Task: estimate the HSE06 on r²SCAN geometries result for an O atom (bonded to 3 In; 3.37 Å from the defect) at interstitial H (charge -1; as a hydroxyl; nearest metals In at 2.5 Å, In at 2.7 Å, Zn at 2.8 Å, In at 2.8 Å and In at 3.1 Å) in low-density a-InGaZnO4 model with ρ = 5.24 g·cm⁻³ (remark: such values missed their lab check; a learned potential made the glass; metals trap two of the electrons, and in HSE06 such forms are almost never as stable as charge +1; includes a lasting rearrangement of the glass).
Answer: C_Q (e²qQ/h) of ¹⁷O 4.91 MHz

Q: What does LAK on r²SCAN geometries give for an O atom (bonded to 3 Ga; 3.26 Å from the defect) at an O vacancy holding one H (charge -1; as H on metal; the missing O was bonded to 3 Ga; nearest metals Ga at 1.5 Å, Ga at 1.6 Å, Ga at 2.1 Å, Ga at 2.7 Å and Ga at 3.4 Å) in amorphous multicomponent oxide with In, Ga and Zn cations in a mole ratio of 1:4:1 (remark: such values missed their lab check; a learned potential made the glass; metals trap two of the electrons, and in HSE06 such forms are almost never as stable as charge +1)?
A: The C_Q (e²qQ/h) of ¹⁷O is 5.05 MHz.

Q: What does HSE06 on r²SCAN geometries give for an O atom (bonded to 2 In and 2 Zn; 3.77 Å from the defect) at interstitial H (charge -1; as a hydroxyl; nearest metals Zn at 2.3 Å, Zn at 2.4 Å, In at 2.5 Å, Zn at 2.8 Å and Zn at 3.1 Å) in amorphous multicomponent oxide with In, Ga and Zn cations in a mole ratio of 1:1:2 (remark: such values missed their lab check; a learned potential made the glass; metals trap two of the electrons, and in HSE06 such forms are almost never as stable as charge +1)?
A: The C_Q (e²qQ/h) of ¹⁷O is -1.88 MHz.

Q: What does LAK on r²SCAN geometries give for an O atom (bonded to 2 In and 2 Zn; 3.50 Å from the defect) at interstitial H (charge -1; as H on metal; nearest metals Zn at 1.7 Å, Zn at 1.8 Å, In at 2.4 Å, In at 3.2 Å and Ga at 3.2 Å) in amorphous multicomponent oxide with In, Ga and Zn cations in a mole ratio of 4:2:3 (remark: such values missed their lab check; a learned potential made the glass; usually not the lowest form at this charge; includes a lasting rearrangement of the glass)?
A: The C_Q (e²qQ/h) of ¹⁷O is -1.38 MHz.

Task: estimate the HSE06 on r²SCAN geometries result for an O atom (bonded to 4 In; 3.28 Å from the defect) at an O vacancy holding one H (charge +1; as H on metal; the missing O was bonded to 4 In; nearest metals In at 1.8 Å, In at 2.6 Å, In at 2.6 Å, In at 3.6 Å and In at 3.6 Å) in amorphous In2O3 (a-In2O3) (remark: such values missed their lab check; a learned potential made the glass; includes a lasting rearrangement of the glass).
Answer: C_Q (e²qQ/h) of ¹⁷O -1.87 MHz

Q: What does LAK on r²SCAN geometries give for an O atom (bonded to 2 In and 2 Zn at 1.99 to 2.27 Å) in amorphous In-Zn-O with In:Zn = 1:5 (defect-free, quenched sample 2) (remark: such values missed their lab check; a learned potential made the glass)?
A: The C_Q (e²qQ/h) of ¹⁷O is 2.14 MHz.

Task: estimate the r2SCAN result for an O atom (bonded to 3 In and 1 Zn; 3.29 Å from the defect) at an O vacancy (charge 0; the missing O was bonded to 2 In and 2 Zn; nearest metals In at 1.8 Å, Zn at 2.0 Å, Zn at 2.1 Å, In at 2.4 Å and Zn at 3.2 Å) in amorphous multicomponent oxide with In, Ga and Zn cations in a mole ratio of 3:1:1 (remark: such values missed their lab check; a learned potential made the glass).
Answer: C_Q (e²qQ/h) of ¹⁷O -2.23 MHz and quadrupolar asymmetry parameter ηQ 0.89

Task: estimate the HSE06 on r²SCAN geometries result for an O atom (bonded to 2 In and 2 Ga; 3.05 Å from the defect) at interstitial H (charge -1; as a hydroxyl; nearest metals Zn at 2.3 Å, Ga at 2.4 Å, Ga at 2.4 Å, In at 2.8 Å and In at 2.9 Å) in amorphous multicomponent oxide with In, Ga and Zn cations in a mole ratio of 2:2:1 (remark: such values missed their lab check; a learned potential made the glass; it may ionize in a larger cell; metals trap two of the electrons, and in HSE06 such forms are almost never as stable as charge +1).
Answer: C_Q (e²qQ/h) of ¹⁷O 3.06 MHz

Q: What does r2SCAN give for an O atom (bonded to 2 In and 1 Ga; 2.85 Å from the defect) at an O vacancy (charge +2; the missing O was bonded to 2 In and 1 Ga; nearest metals In at 2.2 Å, In at 2.4 Å, Ga at 2.8 Å, Ga at 3.1 Å and Ga at 3.4 Å) in amorphous In-Ga-O with In:Ga = 1:1 (remark: such values missed their lab check; a learned potential made the glass; includes a lasting rearrangement of the glass)?
A: The C_Q (e²qQ/h) of ¹⁷O is 4.08 MHz and the quadrupolar asymmetry parameter ηQ is 0.75.

Task: estimate the HSE06 on r²SCAN geometries result for an O atom (bonded to 3 In; 3.80 Å from the defect) at an O vacancy holding two H (charge +2; as one H on metal and a hydroxyl; the missing O was bonded to 2 In and 2 Zn; nearest metals Zn at 1.9 Å, In at 2.2 Å, In at 2.2 Å, Zn at 2.6 Å and Zn at 3.5 Å) in amorphous multicomponent oxide with In, Ga and Zn cations in a mole ratio of 2:1:1 (remark: such values missed their lab check; a learned potential made the glass).
Answer: C_Q (e²qQ/h) of ¹⁷O 4.92 MHz

Task: estimate the HSE06 on r²SCAN geometries result for an O atom (bonded to 1 Ga and 2 Zn; 1.97 Å from the defect) at interstitial H (charge +1; as a hydroxyl; nearest metals Zn at 2.3 Å, Zn at 2.4 Å, Ga at 2.5 Å, Zn at 2.5 Å and Zn at 2.6 Å) in amorphous Ga-Zn oxide (Ga:Zn = 1:2) (remark: such values missed their lab check; a learned potential made the glass).
Answer: C_Q (e²qQ/h) of ¹⁷O 4.96 MHz

Task: estimate the r2SCAN result for an O atom (bonded to 3 Ga; 2.98 Å from the defect) at an O vacancy (charge +2; the missing O was bonded to 3 Ga; nearest metals Ga at 1.7 Å, Ga at 2.1 Å, Ga at 2.2 Å, Ga at 2.4 Å and Ga at 3.2 Å) in amorphous In-Ga-O with In:Ga = 1:5 (remark: such values missed their lab check; a learned potential made the glass).
Answer: C_Q (e²qQ/h) of ¹⁷O 6.03 MHz and quadrupolar asymmetry parameter ηQ 0.04